Simulation summary

Within optB88-vdW//rev-vdW-DF2, CH2C(ads) → CHC(ads) + H(ads) on the Ru(10-11) surface (remark: not checked against measurements) is found to have a reaction energy with each species adsorbed separately of -0.20 eV.
B2* → 2 B* on Al/Co-terminated CoAl(110) was studied in rev-vdW-DF2 (remark: not checked against measurements; the surface itself rearranges), where its reaction energy with each species adsorbed separately equals -0.93 eV.
the reaction Ta(N(CH3)2)(NH3)* → Ta(N(CH3)2)* + NH3* on N-terminated ε-TaN(10-11) was studied in RPBE//rev-vdW-DF2 (remark: this method puts whole depositions too far uphill), where its reaction energy with each species adsorbed separately equals -0.49 eV.
Within r2SCAN+rVV10//rev-vdW-DF2, the reaction HI* + O* → OH* + I* on Ru/Si-terminated CsCl-type RuSi(110) (remark: not checked against measurements) is found to have a reaction energy with each species adsorbed separately of -1.14 eV.
Within optB88-vdW//rev-vdW-DF2, the reaction TiCpCl2* → TiCpCl* + Cl* on Si-terminated C49-TiSi2(021) (axes a < c < b) (remark: this method puts whole depositions too far uphill; the surface itself rearranges) is found to have a reaction energy with each species adsorbed separately of -0.02 eV.
Within optB88-vdW//rev-vdW-DF2, C2H2(ads) → CHC(ads) + H(ads) on the Mo(110) surface (remark: not checked against measurements) is found to have a reaction energy with each species adsorbed separately of -0.01 eV.
loss of one I atom from adsorbed SiI2 to the surface, forming SiI* and I*, on Si-terminated MoSi2(112) in the tetragonal phase was studied in rev-vdW-DF2 (remark: not checked against measurements; a pose with a barely broken bond is lower; the surface itself rearranges), where its reaction energy with each species adsorbed separately equals -0.32 eV.
Within optB88-vdW//r2SCAN+rVV10, the reaction [CH3S]* + Hf(NMe2)4 → NMe2* + [CH3S]Hf(NMe2)3 (Hf(NMe2)4 = tetrakis(dimethylamido)hafnium) at a full inhibitor layer of methanethiol (bound by MeSH + OH* → CH3S* + H2O; 3.3 per nm²), less one molecule per cell, on a-HfO2 with an OH site density of 6.7 sites/nm² (1.19 nm² surface unit cell) (remark: not checked against measurements; one patch of a glass that a learned potential made) is found to have a ΔEr for non-interacting reactants going to non-interacting products of 0.21 eV.